{"formula": "lone V ad-atom on Au(100)", "xc": "r2SCAN+rVV10", "shortest distance to an Au atom at the transition state of the lowest-barrier hop [angstrom]": 2.52, "saddle-point height over the outermost atom of the clean surface, lowest-energy hopping path [angstrom]": 1.84, "q_Bader(TS), lowest-barrier hop [e]": 0.97, "absolute value of the Hirshfeld-projected spin moment on the adatom, easiest-hop TS [μB]": 3.22}